Compound & Space group & Case & Theory & Result \\
\hline
trigonal Al$_{2}$HfSiSe$_{4}$ & P$\bar{3}$m1 & - & HSE06 & calculated band gap 0.6 eV \\
orthorhombic Gd$_{7}$Ti$_{5}$O$_{20}$ & Pmc2$_{1}$ & - & HSE06 & calculated least direct gap 2.62 eV; calculated band gap with spin-orbit coupling 2.62 eV \\
Zn2Be8Se7S3 & P1 & (301) surface & r2SCAN+rVV10 & surface energy 0.6 J/m² \\
trigonal W$_{28}$Mo$_{3}$N$_{48}$ & P31m & - & r²SCAN & volume 11 Å³ per atom \\
tetragonal Li$_{2}$ZnS$_{2}$ & P4$_{2}$/nmc & - & r²SCAN & formation energy -1.2 eV per atom \\
monoclinic TiNbTe$_{4}$ & C2/m & NSP calculation & r2SCAN+D4 & density 6.53 g/cm³; states at Fermi level 0.382 per eV per atom \\
pyrite-type OsO$_{2}$ & - & (100) surface, slab: large & the study of adsorption in BEEF-vdW (on RPBE's structures) & spread of the adsorption energy of H over BEEF-vdW's ensemble 0.07 eV; spread of the adsorption energy of S over BEEF-vdW's ensemble 0.16 eV; spread of the adsorption energy of H less that of S over BEEF-vdW's ensemble 0.13 eV \\
monoclinic Ca$_{11}$Al$_{14}$O$_{32}$ & C2 & - & a fit to the RPA's screening (on r2SCAN's bands) & inverse range of the screening 1.31 Å⁻¹ \\